Simulation summary

tetragonal Sc2RuPd [P4/mmm] was studied in r²SCAN, where its mass density equals 7.272 g/cm3, its mean NN distance equals 2.783 Å, its cell parameter a equals 3.254 Å, its unit-cell edge length c equals 6.416 Å and its Pd-site bond length averaged over the 8 nearest neighbours equals 2.850 Å.
monoclinic CaGaH5 [P2_1] was studied in PBEsol, where its mass density equals 2.703 g/cm3, its mean NN distance equals 1.793 Å, its cell parameter a equals 4.546 Å, its b lattice parameter equals 3.956 Å, its unit-cell edge length c equals 7.846 Å and its conventional-cell β equals 90.05 °.
Within PBEsol, LaTiPt2Ge2 [P-3m1] is found to have a mass density of 10.70 g/cm3, a mean NN distance of 2.663 Å, a cell parameter a of 4.309 Å, a unit-cell edge length c of 6.972 Å and a Ti-site bond length averaged over the 12 nearest neighbours of 2.834 Å.
Within r²SCAN, tetragonal MgAg2GeSe4 [I-4] is found to have a mass density of 5.049 g/cm3, a mean NN distance of 2.473 Å, a cell parameter a of 6.027 Å, a unit-cell edge length c of 11.38 Å and a Se-site bond length averaged over the 2 nearest neighbours of 2.475 Å.